Simulation summary

When Y-substituted rutile TiO₂ with interstitial hydrogen (8-f.u. supercell, 1 Y_Ti, 1 H_i) (lowest arrangement found, stress-free, space group P1, the ideal rutile cell's axes a ≤ b, single domain at 0 K and fixed strain) is calculated with DFT-PBEsol (remark: the same calculation in r2SCAN+rVV10 missed its lab check; the cell is polar, so this may be a frozen ferroelectric's response; undoped rutile TiO2 comes out much too soft), the smallest eigenvalue of the static dielectric tensor is 27.9, the median eigenvalue of the static permittivity tensor εs is 74.1 and the largest principal static dielectric constant is 103.

We ran r2SCAN+rVV10 with PBEsol's Born charges and ε∞ on a rutile cell of 16 TiO₂ formula units with substitution of 1 Ba for Ti and 2 F for O (lowest arrangement found, stress-free, space group P1, the ideal rutile cell's axes a ≤ b, single domain at 0 K and fixed strain) (remark: this method missed its lab check; the rutile cell is partly reconstructed; the rutile cell can't hold a distortion that may lower it; undoped rutile TiO2 comes out much too soft) and found that its smallest eigenvalue of the static dielectric tensor is 56.9, its median eigenvalue of the static permittivity tensor εs is 87.2 and its largest principal static dielectric constant is 196.

We ran r2SCAN+rVV10 with PBEsol's Born charges and ε∞ on perovskite-structured SrHfO₃ (stress-free, space group Pnma, pseudocubic axes a ≤ b ≤ c, single domain at 0 K and fixed strain) and found that its smallest eigenvalue of the static dielectric tensor is 25.2, its median eigenvalue of the static permittivity tensor εs is 28.1 and its largest principal static dielectric constant is 29.1.

We ran r2SCAN+rVV10 with PBEsol's Born charges and ε∞ on a perovskite (SrTiO₃)_4 cell with Zn occupying 1 and Ta occupying 2 of the Ti positions (lowest arrangement found, stress-free, space group P1, pseudocubic axes a ≤ b ≤ c, single domain at 0 K and fixed strain) (remark: this method missed its lab check; a very soft mode makes the permittivity uncertain along one axis; functionals disagree over twofold along one direction; functionals disagree on whether it's polar; the cell is polar, so this may be a frozen ferroelectric's response; omits the quantum motion that keeps real SrTiO3 non-polar) and found that its smallest eigenvalue of the static dielectric tensor is 256, its median eigenvalue of the static permittivity tensor εs is 317 and its largest principal static dielectric constant is 1600.

We ran r2SCAN+rVV10 with PBEsol's Born charges and ε∞ on anatase TiO2 with 5 Sn for Ti in 8 formula units (one quasi-random cell, stress-free, space group P2, the ideal anatase cell's axes a ≤ b, single domain at 0 K and fixed strain) (remark: this method missed its lab check) and found that its smallest eigenvalue of the static dielectric tensor is 11.9, its median eigenvalue of the static permittivity tensor εs is 15.5 and its largest principal static dielectric constant is 17.5.

When rutile-structured TiO₂ with 1 magnesium substituted for titanium and 1 missing oxygen atom per 8 formula units (lowest arrangement found, (101) film clamped to the lattice of SnO2, space group P1, the ideal rutile cell's axes, single domain at 0 K and fixed strain) is calculated with r2SCAN+rVV10 with PBEsol's Born charges and ε∞ (remark: this method missed its lab check; for one orientation of the dopants; the cell is polar, so this may be a frozen ferroelectric's response; undoped rutile TiO2 comes out much too soft), the smallest eigenvalue of the static dielectric tensor is 44.6, the median eigenvalue of the static permittivity tensor εs is 61.9 and the largest principal static dielectric constant is 153.

We ran DFT (LDA) on a periodic (001) heterostructure of rutile-structured TiO₂ and HfO₂ (7 and 1 cation planes in turn, stress-free, space group Pmna, the ideal rutile cell's axes a ≤ b, single domain at 0 K and fixed strain) (remark: the same calculation in r2SCAN+rVV10 missed its lab check; undoped rutile TiO2 comes out much too soft) and found that its smallest eigenvalue of the static dielectric tensor is 131, its median eigenvalue of the static permittivity tensor εs is 160 and its largest principal static dielectric constant is 231.

When TiO₂ in the rutile structure with Ge occupying 1 of the Ti sites in 8 formula units ((110) film clamped to the lattice of SnO2, space group P1, the ideal rutile cell's axes a ≤ b, single domain at 0 K and fixed strain) is calculated with r2SCAN+rVV10 with PBEsol's Born charges and ε∞ (remark: this method missed its lab check; for one orientation of the dopants; the cell is polar, so this may be a frozen ferroelectric's response; undoped rutile TiO2 comes out much too soft), the smallest eigenvalue of the static dielectric tensor is 62.0, the median eigenvalue of the static permittivity tensor εs is 70.5 and the largest principal static dielectric constant is 152.

When perovskite-structured SrTiO₃ ((001) film at +1% biaxial strain, space group Ima2, pseudocubic axes a ≤ b, single domain at 0 K and fixed strain) is calculated with r2SCAN+rVV10 with PBEsol's Born charges and ε∞ (remark: this method missed its lab check; the cell is polar, so this may be a frozen ferroelectric's response; omits the quantum motion that keeps real SrTiO3 non-polar), the smallest eigenvalue of the static dielectric tensor is 75.4, the median eigenvalue of the static permittivity tensor εs is 193 and the largest principal static dielectric constant is 204.

We ran DFT-PBEsol on perovskite-type SrTiO₃ in which yttrium replaces 4 of the strontium atoms and aluminum replaces 4 of the titanium atoms in 8 formula units (one quasi-random cell, stress-free, space group P1, pseudocubic axes a ≤ b ≤ c, single domain at 0 K and fixed strain) (remark: the same calculation in r2SCAN+rVV10 missed its lab check; the cell is polar, so this may be a frozen ferroelectric's response; omits the quantum motion that keeps real SrTiO3 non-polar) and found that its smallest eigenvalue of the static dielectric tensor is 44.7, its median eigenvalue of the static permittivity tensor εs is 45.3 and its largest principal static dielectric constant is 55.6.

We ran r2SCAN+rVV10 with PBEsol's Born charges and ε∞ on Al-substituted rutile TiO₂ with interstitial hydrogen (8-f.u. supercell, 1 Al_Ti, 1 H_i) (lowest arrangement found, (101) film clamped to the lattice of MoO2, space group P1, the ideal rutile cell's axes, single domain at 0 K and fixed strain) (remark: this method missed its lab check; for one orientation of the dopants; the cell is polar, so this may be a frozen ferroelectric's response; undoped rutile TiO2 comes out much too soft) and found that its smallest eigenvalue of the static dielectric tensor is 34.7, its median eigenvalue of the static permittivity tensor εs is 68.1 and its largest principal static dielectric constant is 112.

When perovskite-structured CaTiO₃ ((001) film at +2% biaxial strain, space group Pmn21, pseudocubic axes a ≤ b, single domain at 0 K and fixed strain) is calculated with DFT-PBEsol (remark: the same calculation in r2SCAN+rVV10 missed its lab check; the cell is polar, so this may be a frozen ferroelectric's response; r2SCAN+rVV10 overestimates undoped CaTiO3's permittivity), the smallest eigenvalue of the static dielectric tensor is 51.4, the median eigenvalue of the static permittivity tensor εs is 71.0 and the largest principal static dielectric constant is 82.4.

We ran r2SCAN+rVV10 with PBEsol's Born charges and ε∞ on anatase TiO2 with 1 V for Ti and 1 N for O in 8 formula units (lowest arrangement found, stress-free, space group Cm, the ideal anatase cell's axes a ≤ b, single domain at 0 K and fixed strain) (remark: this method missed its lab check) and found that its smallest eigenvalue of the static dielectric tensor is 27.3, its median eigenvalue of the static permittivity tensor εs is 52.3 and its largest principal static dielectric constant is 55.4.

We ran r2SCAN+rVV10 with PBEsol's Born charges and ε∞ on Zr-substituted perovskite BaTiO₃ (2 Zr on Ti sites per 8 formula units) (one quasi-random cell, stress-free, space group Cm, pseudocubic axes a ≤ b ≤ c, single domain at 0 K and fixed strain) (remark: this method missed its lab check; the cell is polar, so this may be a frozen ferroelectric's response) and found that its smallest eigenvalue of the static dielectric tensor is 24.3, its median eigenvalue of the static permittivity tensor εs is 45.2 and its largest principal static dielectric constant is 49.7.

We ran DFT-PBEsol on a perovskite (SrTiO₃)_4 cell with Sc occupying 1 and Ta occupying 1 of the Ti positions (lowest arrangement found, stress-free, space group P1, pseudocubic axes a ≤ b ≤ c, single domain at 0 K and fixed strain) (remark: the same calculation in r2SCAN+rVV10 missed its lab check; a very soft mode makes the permittivity uncertain along one axis; functionals disagree over twofold along one direction; functionals disagree on how polar it is; the cell is polar, so this may be a frozen ferroelectric's response; omits the quantum motion that keeps real SrTiO3 non-polar) and found that its smallest eigenvalue of the static dielectric tensor is 61.3, its median eigenvalue of the static permittivity tensor εs is 79.4 and its largest principal static dielectric constant is 90.9.

When perovskite BaZrO3 ((001) film at +3% biaxial strain, space group Ima2, pseudocubic axes a ≤ b, single domain at 0 K and fixed strain) is calculated with r2SCAN+rVV10 with PBEsol's Born charges and ε∞ (remark: not checked against measurements; functionals disagree on how polar it is; the cell is polar, so this may be a frozen ferroelectric's response; its symmetry isn't settled), the smallest eigenvalue of the static dielectric tensor is 37.2, the median eigenvalue of the static permittivity tensor εs is 285 and the largest principal static dielectric constant is 910.

We ran DFT-PBEsol on Ba-substituted perovskite SrTiO₃ (4 Ba on Sr sites per 8 formula units) (one quasi-random cell, (001) film at +1% biaxial strain, space group Ama2, pseudocubic axes a ≤ b, single domain at 0 K and fixed strain) (remark: the same calculation in r2SCAN+rVV10 missed its lab check; for one orientation of the dopants; the cell is polar, so this may be a frozen ferroelectric's response; omits the quantum motion that keeps real SrTiO3 non-polar) and found that its smallest eigenvalue of the static dielectric tensor is 41.0, its median eigenvalue of the static permittivity tensor εs is 74.9 and its largest principal static dielectric constant is 317.

When a (111) superlattice of perovskite SrTiO3 and SrHfO3 (1 and 3 cation planes in turn, stress-free, space group P21/c, pseudocubic axes a ≤ b ≤ c, single domain at 0 K and fixed strain) is calculated with DFT-PBEsol (remark: not checked against measurements; omits the quantum motion that keeps real SrTiO3 non-polar), the smallest eigenvalue of the static dielectric tensor is 38.7, the median eigenvalue of the static permittivity tensor εs is 45.8 and the largest principal static dielectric constant is 50.5.

We ran DFT (LDA) on (Y + P)-doped rutile TiO₂ (8-f.u. cell, Ti sites substituted with 1 Y and 1 P) (lowest arrangement found, stress-free, space group P1, the ideal rutile cell's axes a ≤ b, single domain at 0 K and fixed strain) (remark: the same calculation in r2SCAN+rVV10 missed its lab check; the cell is polar, so this may be a frozen ferroelectric's response; undoped rutile TiO2 comes out much too soft) and found that its smallest eigenvalue of the static dielectric tensor is 36.1, its median eigenvalue of the static permittivity tensor εs is 42.2 and its largest principal static dielectric constant is 52.9.

When rutile-structured TiO₂ with 2 lanthanum substituted for titanium and 1 missing oxygen atom per 8 formula units (lowest arrangement found, (110) film at 0% biaxial strain, space group P1, the ideal rutile cell's axes a ≤ b, single domain at 0 K and fixed strain) is calculated with DFT-PBEsol (remark: the same calculation in r2SCAN+rVV10 missed its lab check; the rutile cell is partly reconstructed; for one orientation of the dopants; undoped rutile TiO2 comes out much too soft), the smallest eigenvalue of the static dielectric tensor is 13.6, the median eigenvalue of the static permittivity tensor εs is 33.6 and the largest principal static dielectric constant is 34.4.

When the 8-formula-unit anatase TiO₂ cell containing 1 substitutional La_Ti and 1 interstitial Li_i (lowest arrangement found, stress-free, space group P1, the ideal anatase cell's axes a ≤ b, single domain at 0 K and fixed strain) is calculated with DFT (LDA) (remark: the same calculation in r2SCAN+rVV10 missed its lab check; the cell is polar, so this may be a frozen ferroelectric's response), the smallest eigenvalue of the static dielectric tensor is 23.7, the median eigenvalue of the static permittivity tensor εs is 34.8 and the largest principal static dielectric constant is 53.3.

When rutile TiO2 with 2 Al for Ti and 1 O vacancy in 16 formula units (lowest arrangement found, (100) film at +1% biaxial strain, space group P1, the ideal rutile cell's axes, single domain at 0 K and fixed strain) is calculated with DFT (LDA) (remark: the same calculation in r2SCAN+rVV10 missed its lab check; the rutile cell can't hold a distortion that may lower it; the cell is polar, so this may be a frozen ferroelectric's response; undoped rutile TiO2 comes out much too soft), the smallest eigenvalue of the static dielectric tensor is 66.4, the median eigenvalue of the static permittivity tensor εs is 122 and the largest principal static dielectric constant is 830.

We ran DFT-PBEsol on rutile-phase TiO₂ ((110) film strained 50% of the way to the lattice of WO2, space group Imma, the ideal rutile cell's axes a ≤ b, single domain at 0 K and fixed strain) (remark: the same calculation in r2SCAN+rVV10 missed its lab check; undoped rutile TiO2 comes out much too soft) and found that its smallest eigenvalue of the static dielectric tensor is 72.4, its median eigenvalue of the static permittivity tensor εs is 111 and its largest principal static dielectric constant is 178.